Computed values

1. Li2Ti3Pt2CuAl3 in Imm2: r2SCAN, on the structure from B3LYP electronic permittivity in r2SCAN 23.92
2. α-lithium metaborate: r2SCAN, on the structure from r2SCAN electronic permittivity in r2SCAN 2.51
3. NaCuSn2Te2Se in P63mc: r2SCAN, on the structure from HSEsol electronic permittivity in r2SCAN 15.02
4. In2AlAs3 in I-4m2: r2SCAN, on the structure from HSEsol electronic permittivity in r2SCAN 10.35
5. AlAs3Te6 in Cm: r2SCAN, on the structure from HSEsol electronic permittivity in r2SCAN 22.34
6. Nd3AlSe6 in Cmc2_1: r2SCAN, on the structure from HSEsol electronic permittivity in r2SCAN 6.73
7. Ga5Al5BiSb7As2 in P1: r2SCAN, on the structure from r2SCAN electronic permittivity in r2SCAN 12.53
8. AlGe2As in Pmn2_1: r2SCAN, on the structure from r2SCANh electronic permittivity in r2SCAN 11.96
9. P in Cmc21: r2SCAN, on the structure from HSEsol electronic permittivity in r2SCAN 7.56
10. brookite titanium dioxide in Pbca: r2SCAN, on the structure from r2SCAN electronic permittivity in r2SCAN 6.37 [measured: TiO2 (rutile, P42/mnm): electronic permittivity 7.37 (weighted mean over directions)]
11. Ag3Ir5S9 in P-31m: r2SCAN, on the structure from HSE06 electronic permittivity in r2SCAN 12.97